Calculations on aqueous-phase scission of the indium–oxygen bond in InF2(H2O)-OIn(OH)2(H2O) (a molecular model for In2O3) by the F⁻ ion (extra explicit waters: 3, etchant: 1 M, path: new group binds to the metal first) with LC-ωPBE-D3(BJ)/SMD//B3LYP-D4 (remark: this method missed its lab check; includes the metal's uptake of water; the metal may hold too few waters; forms with a further bridge, which can be much lower, were left out) yield a Gibbs energy of the reactant complex relative to the separated reactants (25 °C) of -40.3 kJ/mol, a Gibbs energy of the first transition state relative to the separated reactants (In-F forms, 25 °C) of -11.4 kJ/mol, a Gibbs energy of the intermediate relative to the separated reactants (with the bond whole and a new group other than water on the metal, 25 °C) of -61.4 kJ/mol, a Gibbs energy of the second transition state relative to the separated reactants (In-O breaks, 25 °C) of -9.6 kJ/mol and a Gibbs energy of the product complex relative to the separated reactants (25 °C) of -13.1 kJ/mol.
Calculations on the wet-etch step in which aqueous OH⁻ breaks the Al-O bond of the Al2O3 cluster model Al(OH)2(H2O)-OAl(OH)2(H2O) (3 additional explicit water molecules, 1 M etchant, hydrolysis) with r2SCAN-D4/SMD//B3LYP-D4 (remark: this method missed its lab check; includes the metal's uptake of water; the metal may hold too few waters; forms with a further bridge, which can be much lower, were left out) yield a Gibbs energy of the reactant complex relative to the separated reactants (25 °C) of -63.4 kJ/mol, a Gibbs energy of the transition state relative to the separated reactants (Al-O breaks, 25 °C) of -36.3 kJ/mol and a Gibbs energy of the product complex relative to the separated reactants (25 °C) of -52.9 kJ/mol.
With PBE0-D3(BJ)/SMD//B3LYP-D4, we obtain for aqueous-phase scission of the silicon–oxygen bond in Si(OH)3-OSiH3 (a molecular model for SiO2) by the F⁻ ion (no further explicit waters, etchant at 1 mol/L, associative path) (remark: this method missed its lab check; with so few waters the separated reactants lie too high, so the etchant seems too reactive) a Gibbs energy of the reactant complex relative to the separated reactants (25 °C) of -46.2 kJ/mol, a Gibbs energy of the first transition state relative to the separated reactants (Si-F forms, 25 °C) of -21.6 kJ/mol, a Gibbs energy of the intermediate relative to the separated reactants (adduct, 25 °C) of -49.2 kJ/mol, a Gibbs energy of the second transition state relative to the separated reactants (Si-O breaks, 25 °C) of -11.3 kJ/mol and a Gibbs energy of the product complex relative to the separated reactants (25 °C) of -38.6 kJ/mol.
Calculations on aqueous Si-C bond breaking with water as the reactant (Si(OH)3-CH2SiH3 cluster for SiC or SiCO) (no further explicit waters, etchant at 1 mol/L, direct path with no adduct) with ωB97M-V/C-PCM//B3LYP-D4 (remark: this method missed its lab check) yield a Gibbs energy of the reactant complex relative to the separated reactants (25 °C) of 9.6 kJ/mol, a Gibbs energy of the transition state relative to the separated reactants (Si-O forms, Si-C breaks and H transfer, 25 °C) of 205.7 kJ/mol and a Gibbs energy of the product complex relative to the separated reactants (25 °C) of -67.1 kJ/mol.
Calculations on the attack of aqueous OH⁻ on the SiGe cluster model SiH2(OH)-Si(SiH3)2GeH3 with cleavage of the Si–Si bond (explicit solvation by 3 further H2O, 1 mol dm⁻³ etchant, by an associative mechanism) with ωB97M-V/SMD//B3LYP-D4 (remark: this method missed its lab check) yield a Gibbs energy of the reactant complex relative to the separated reactants (25 °C) of -13.3 kJ/mol, a Gibbs energy of the first transition state relative to the separated reactants (Si-O forms, 25 °C) of 42.1 kJ/mol, a Gibbs energy of the first intermediate relative to the separated reactants (adduct, 25 °C) of -0.2 kJ/mol, a Gibbs energy of the second transition state relative to the separated reactants (Si-Si breaks, 25 °C) of 0.8 kJ/mol, a Gibbs energy of the second intermediate relative to the separated reactants (with the bond broken and a new group on the center, 25 °C) of -45.5 kJ/mol and a Gibbs energy of the third transition state relative to the separated reactants (H transfer, 25 °C) of -20.5 kJ/mol.
Calculations on the aqueous cleavage of the Si-H bond of Si(SiH3)(NH2)(OH)-H (a cluster model of silicon with nitrogen) by HF (explicit solvation by 3 further H2O, 1 mol dm⁻³ etchant, by an associative mechanism) with DLPNO-CCSD(T)/CBS//B3LYP-D4 plus ωB97M-V/SMD solvation (remark: this method missed its lab check) yield a Gibbs energy of the reactant complex relative to the separated reactants (25 °C) of 13.5 kJ/mol, a Gibbs energy of the first transition state relative to the separated reactants (Si-F forms and Si-O forms, 25 °C) of 55.4 kJ/mol, a Gibbs energy of the intermediate relative to the separated reactants (adduct, 25 °C) of 11.8 kJ/mol, a Gibbs energy of the second transition state relative to the separated reactants (Si-H breaks and 3 H transfers, 25 °C) of 70.5 kJ/mol and a Gibbs energy of the product complex relative to the separated reactants (25 °C) of -124.9 kJ/mol.
With LC-ωPBE-D3(BJ)/SMD//B3LYP-D4, we obtain for the cleavage of the Ge-H bond in GeH2(GeH3)-H (Ge cluster model) by aqueous HF2⁻ (3 more waters included explicitly, 1 mol dm⁻³ etchant, proceeds directly with no adduct) (remark: this method missed its lab check) a Gibbs energy of the reactant complex relative to the separated reactants (25 °C) of 29.4 kJ/mol, a Gibbs energy of the transition state relative to the separated reactants (Ge-F forms, Ge-H breaks and H transfer, 25 °C) of 138.5 kJ/mol and a Gibbs energy of the product complex relative to the separated reactants (25 °C) of 29.0 kJ/mol.
With ωB97M-V/C-PCM//B3LYP-D4, we obtain for OH⁻-induced Si–N bond scission at the Si(OH)2-NH unit of the silicon nitride model ring Si(OH)2NH(SiH2NH) in water (explicit solvation by 3 further H2O, 1 mol dm⁻³ etchant, by an associative mechanism) (remark: this method missed its lab check) a Gibbs energy of the reactant complex relative to the separated reactants (25 °C) of -2.4 kJ/mol, a Gibbs energy of the first transition state relative to the separated reactants (Si-O forms, 25 °C) of 38.8 kJ/mol, a Gibbs energy of the intermediate relative to the separated reactants (adduct, 25 °C) of -5.9 kJ/mol and a Gibbs energy of the product complex relative to the separated reactants (25 °C) of -107.0 kJ/mol.
With LC-ωPBE-D3(BJ)/SMD//B3LYP-D4, we obtain for Si–O scission by HF2⁻(aq) in Si(OH)3-OPO(OH)2 (PSG cluster model) (explicit solvation by 3 further H2O, 1 mol dm⁻³ etchant, by an associative mechanism) (remark: this method missed its lab check) a Gibbs energy of the reactant complex relative to the separated reactants (25 °C) of -24.8 kJ/mol, a Gibbs energy of the first transition state relative to the separated reactants (Si-F forms and 2 H transfers, 25 °C) of 6.0 kJ/mol, a Gibbs energy of the intermediate relative to the separated reactants (adduct, 25 °C) of -31.1 kJ/mol, a Gibbs energy of the second transition state relative to the separated reactants (Si-O breaks, 25 °C) of -6.2 kJ/mol and a Gibbs energy of the product complex relative to the separated reactants (25 °C) of -27.8 kJ/mol.
Calculations on the aqueous cleavage of the Si-C bond of SiF-CH2 at a corner of the cage Si4(CH2)6, whose other corners bear H (a cluster model of SiC) by OH⁻ (explicit solvation by 3 further H2O, 1 mol dm⁻³ etchant, by an associative mechanism) with LC-ωPBE-D3(BJ)/SMD//B3LYP-D4 (remark: this method missed its lab check) yield a Gibbs energy of the reactant complex relative to the separated reactants (25 °C) of 36.4 kJ/mol, a Gibbs energy of the first transition state relative to the separated reactants (Si-O forms, 25 °C) of 91.4 kJ/mol, a Gibbs energy of the intermediate relative to the separated reactants (adduct, 25 °C) of 66.1 kJ/mol, a Gibbs energy of the second transition state relative to the separated reactants (Si-C breaks and H transfer, 25 °C) of 136.7 kJ/mol and a Gibbs energy of the product complex relative to the separated reactants (25 °C) of -68.8 kJ/mol.
With PBE0-D3(BJ)/SMD//B3LYP-D4, we obtain for the aqueous Ge(OSiH3)2(SiH3)-SiH3 + HO2⁻ reaction (oxidation at the Ge–Si bond, cluster model of SiGe under native oxide) (3 additional explicit water molecules, 1 M etchant, stepwise oxidation) (remark: this method missed its lab check) a Gibbs energy of the reactant complex relative to the separated reactants (25 °C) of 20.8 kJ/mol, a Gibbs energy of the first transition state relative to the separated reactants (Si-O forms, 25 °C) of 28.0 kJ/mol, a Gibbs energy of the first intermediate relative to the separated reactants (with the bond whole, 25 °C) of -12.2 kJ/mol, a Gibbs energy of the second intermediate relative to the separated reactants (with the bond broken and nothing in its place, 25 °C) of -17.7 kJ/mol, a Gibbs energy of the third transition state relative to the separated reactants (Ge-O forms, O-O breaks and H transfer, 25 °C) of 9.5 kJ/mol and a Gibbs energy of the product complex relative to the separated reactants (25 °C) of -437.1 kJ/mol.
Calculations on Nb-N scission by H3PO4 at an oxidized Nb nitride surface (aqueous, cluster model NbO(OH)2-NHNbO(OH)2) (extra explicit waters: 3, etchant: 1 M, path: new group binds to the metal first) with ωB97M-V/C-PCM//B3LYP-D4 (remark: this method missed its lab check; includes the metal's uptake of water; the metal may hold too few waters; forms with a further bridge, which can be much lower, were left out) yield a Gibbs energy of the reactant complex relative to the separated reactants (25 °C) of -20.5 kJ/mol, a Gibbs energy of the first transition state relative to the separated reactants (Nb-O forms, 25 °C) of -12.2 kJ/mol, a Gibbs energy of the first intermediate relative to the separated reactants (with the bond whole and a new group other than water on the metal, 25 °C) of -21.6 kJ/mol, a Gibbs energy of the second transition state relative to the separated reactants (H transfer, 25 °C) of -19.7 kJ/mol, a Gibbs energy of the second intermediate relative to the separated reactants (with the bond whole and a new group other than water on the metal, 25 °C) of -100.0 kJ/mol and a Gibbs energy of the third transition state relative to the separated reactants (Nb-O forms, 25 °C) of -73.7 kJ/mol.
With PBE0-D3(BJ)/SMD//B3LYP-D4, we obtain for the aqueous cleavage of the Si-N bond of Si(OH)3-NH2 (a cluster model of silicon nitride) by H3PO4 (1 further explicit water, etchant at 1 mol/L, associative path) (remark: this method missed its lab check) a Gibbs energy of the reactant complex relative to the separated reactants (25 °C) of -24.9 kJ/mol, a Gibbs energy of the first transition state relative to the separated reactants (Si-O forms, 25 °C) of -9.1 kJ/mol, a Gibbs energy of the intermediate relative to the separated reactants (adduct, 25 °C) of -41.4 kJ/mol, a Gibbs energy of the second transition state relative to the separated reactants (Si-N breaks and H transfer, 25 °C) of -16.1 kJ/mol and a Gibbs energy of the product complex relative to the separated reactants (25 °C) of -84.2 kJ/mol.
With r2SCAN-D4/SMD//B3LYP-D4, we obtain for the aqueous cleavage of the Si-N bond of Si(NH2)3-NHSi(OH)3 (a cluster model of silicon nitride) by water (helped by H3PO4) (3 further explicit waters, etchant at 1 mol/L, associative path) (remark: this method missed its lab check) a Gibbs energy of the reactant complex relative to the separated reactants (25 °C) of -31.2 kJ/mol, a Gibbs energy of the first transition state relative to the separated reactants (Si-O forms, 25 °C) of 0.3 kJ/mol, a Gibbs energy of the first intermediate relative to the separated reactants (adduct, 25 °C) of -44.4 kJ/mol, a Gibbs energy of the second intermediate relative to the separated reactants (adduct, 25 °C) of -83.3 kJ/mol, a Gibbs energy of the third transition state relative to the separated reactants (2 H transfers, 25 °C) of -50.2 kJ/mol and a Gibbs energy of the third intermediate relative to the separated reactants (adduct, 25 °C) of -65.9 kJ/mol.
Calculations on oxidation by aqueous peracetic acid (PAA) of the Ge–Ge bond in germanium modeled as a GeF3–GeH3 cluster (3 additional explicit water molecules, 1 M etchant, stepwise oxidation) with PBE0-D3(BJ)/SMD//B3LYP-D4 (remark: this method missed its lab check) yield a Gibbs energy of the reactant complex relative to the separated reactants (25 °C) of 30.2 kJ/mol, a Gibbs energy of the first transition state relative to the separated reactants (Ge-O forms, Ge-Ge breaks and H transfer, 25 °C) of 35.3 kJ/mol, a Gibbs energy of the first intermediate relative to the separated reactants (with the bond broken and nothing in its place, 25 °C) of 23.7 kJ/mol, a Gibbs energy of the second intermediate relative to the separated reactants (with the bond broken and nothing in its place, 25 °C) of 23.5 kJ/mol, a Gibbs energy of the third intermediate relative to the separated reactants (with the bond broken and nothing in its place, 25 °C) of 23.9 kJ/mol and a Gibbs energy of the fourth transition state relative to the separated reactants (Ge-O forms, Ge-O breaks, O-O breaks and H transfer, 25 °C) of 77.6 kJ/mol.
With ωB97M-V/C-PCM//B3LYP-D4, we obtain for the aqueous Si–Ge oxidation reaction between H2O2 and the SiF3–GeH3 molecular cluster model of SiGe (3 additional explicit water molecules, 1 M etchant, stepwise oxidation) (remark: this method missed its lab check) a Gibbs energy of the reactant complex relative to the separated reactants (25 °C) of 26.5 kJ/mol, a Gibbs energy of the first transition state relative to the separated reactants (Si-O forms and H transfer, 25 °C) of 36.7 kJ/mol, a Gibbs energy of the intermediate relative to the separated reactants (adduct, 25 °C) of 42.5 kJ/mol, a Gibbs energy of the second transition state relative to the separated reactants (Ge-O forms, Si-Ge breaks, O-O breaks and H transfer, 25 °C) of 68.3 kJ/mol and a Gibbs energy of the product complex relative to the separated reactants (25 °C) of -444.0 kJ/mol.
With PBE0-D3(BJ)/SMD//B3LYP-D4, we obtain for the aqueous cleavage of the In-N bond of In(OH)F(H2O)-NHIn(OH)2(H2O) (a cluster model of InN) by HCl (3 further explicit waters, etchant at 1 mol/L, its parts already together, a path on which the metal first binds the new group) (remark: this method missed its lab check; includes the metal's uptake of water; the metal may hold too few waters; forms with a further bridge, which can be much lower, were left out) a Gibbs energy of the reactant complex relative to the separated reactants (25 °C) of -70.3 kJ/mol, a Gibbs energy of the first transition state relative to the separated reactants (In-Cl forms, 25 °C) of -42.2 kJ/mol, a Gibbs energy of the intermediate relative to the separated reactants (with the bond whole and a new group other than water on the metal, 25 °C) of -88.5 kJ/mol, a Gibbs energy of the second transition state relative to the separated reactants (In-N breaks, 25 °C) of -22.6 kJ/mol and a Gibbs energy of the product complex relative to the separated reactants (25 °C) of -79.8 kJ/mol.
With PBE0-D3(BJ)/SMD//B3LYP-D4, we obtain for the aqueous cleavage of the Si-O bond of SiH2(OSiH3)-OSiH3 (a cluster model of hydrogen silsesquioxane) by F⁻ (3 further explicit waters, etchant at 1 mol/L, associative path) (remark: this method missed its lab check) a Gibbs energy of the reactant complex relative to the separated reactants (25 °C) of 45.3 kJ/mol, a Gibbs energy of the intermediate relative to the separated reactants (adduct, 25 °C) of 27.6 kJ/mol and a Gibbs energy of the product complex relative to the separated reactants (25 °C) of 39.9 kJ/mol.
Calculations on V-O bond breaking by H2O in the water-solvated VO(OH)2-OVO(OH)2 cluster model of V2O5 (extra explicit H2O: 3, medium: pure water, reaction: hydrolysis) with LC-ωPBE-D3(BJ)/SMD//B3LYP-D4 (remark: this method missed its lab check; includes the metal's uptake of water; the metal may hold too few waters; forms with a further bridge, which can be much lower, were left out) yield a Gibbs energy of the reactant complex relative to the separated reactants (25 °C) of 24.1 kJ/mol, a Gibbs energy of the transition state relative to the separated reactants (V-O breaks, 25 °C) of 65.1 kJ/mol and a Gibbs energy of the product complex relative to the separated reactants (25 °C) of 38.9 kJ/mol.
With ωB97M-V/C-PCM//B3LYP-D4, we obtain for the aqueous cleavage of the Si-O bond of Si(OH)3-OH by HCl (3 further explicit waters, etchant at 1 mol/L, its parts already together, associative path) (remark: this method missed its lab check) a Gibbs energy of the reactant complex relative to the separated reactants (25 °C) of 14.9 kJ/mol, a Gibbs energy of the first transition state relative to the separated reactants (Si-Cl forms and 2 H transfers, 25 °C) of 51.8 kJ/mol, a Gibbs energy of the intermediate relative to the separated reactants (adduct, 25 °C) of 50.5 kJ/mol, a Gibbs energy of the second transition state relative to the separated reactants (Si-O breaks, 25 °C) of 70.8 kJ/mol and a Gibbs energy of the product complex relative to the separated reactants (25 °C) of 37.5 kJ/mol.
Calculations on the aqueous Si–Ge oxidation reaction between H2O2 and the SiH3–GeH3 molecular cluster model of SiGe (3 additional explicit water molecules, 1 M etchant, stepwise oxidation) with ωB97M-V/SMD//B3LYP-D4 (remark: this method missed its lab check) yield a Gibbs energy of the reactant complex relative to the separated reactants (25 °C) of 30.0 kJ/mol, a Gibbs energy of the intermediate relative to the separated reactants (adduct, 25 °C) of 103.6 kJ/mol, a Gibbs energy of the second transition state relative to the separated reactants (Ge-O forms, Si-Ge breaks, O-O breaks and H transfer, 25 °C) of 137.0 kJ/mol and a Gibbs energy of the product complex relative to the separated reactants (25 °C) of -405.1 kJ/mol.
Calculations on the aqueous oxidation of the Si-Si bond of Si(OSiH3)3-SiH3 (a cluster model of silicon under its native oxide) by HO2⁻ (3 further explicit waters, etchant at 1 mol/L, multistep oxidation) with ωB97M-V/C-PCM//B3LYP-D4 (remark: this method missed its lab check) yield a Gibbs energy of the reactant complex relative to the separated reactants (25 °C) of 34.4 kJ/mol, a Gibbs energy of the intermediate relative to the separated reactants (adduct, 25 °C) of -11.3 kJ/mol, a Gibbs energy of the second transition state relative to the separated reactants (Si-O forms, Si-Si breaks, O-O breaks and H transfer, 25 °C) of 21.9 kJ/mol and a Gibbs energy of the product complex relative to the separated reactants (25 °C) of -555.5 kJ/mol.
With r2SCAN-D4/SMD//B3LYP-D4, we obtain for Si-O bond breaking by H2O in the water-solvated Si(OSiH3)2Cl-OSiH3 cluster model of SiO2 (in neat water with 3 additional explicit waters, associative route) (remark: this method missed its lab check) a Gibbs energy of the reactant complex relative to the separated reactants (25 °C) of 25.6 kJ/mol, a Gibbs energy of the first transition state relative to the separated reactants (Si-O forms, 25 °C) of 49.2 kJ/mol, a Gibbs energy of the first intermediate relative to the separated reactants (adduct, 25 °C) of 36.6 kJ/mol, a Gibbs energy of the second transition state relative to the separated reactants (H transfer, 25 °C) of 58.6 kJ/mol, a Gibbs energy of the second intermediate relative to the separated reactants (adduct, 25 °C) of 49.2 kJ/mol and a Gibbs energy of the third intermediate relative to the separated reactants (adduct, 25 °C) of 47.9 kJ/mol.
With PBE0-D3(BJ)/SMD//B3LYP-D4, we obtain for the aqueous cleavage of the Ge-Ge bond of GeH3-GeH3 (a cluster model of germanium) by OH⁻ (3 more waters included explicitly, 1 mol dm⁻³ etchant, proceeds directly with no adduct) (remark: this method missed its lab check) a Gibbs energy of the reactant complex relative to the separated reactants (25 °C) of 31.7 kJ/mol, a Gibbs energy of the first transition state relative to the separated reactants (Ge-O forms, Ge-Ge breaks and H transfer, 25 °C) of 94.1 kJ/mol, a Gibbs energy of the intermediate relative to the separated reactants (with the bond broken and a new group on the center, 25 °C) of 82.9 kJ/mol, a Gibbs energy of the second transition state relative to the separated reactants (H transfer, 25 °C) of 101.4 kJ/mol and a Gibbs energy of the product complex relative to the separated reactants (25 °C) of 43.4 kJ/mol.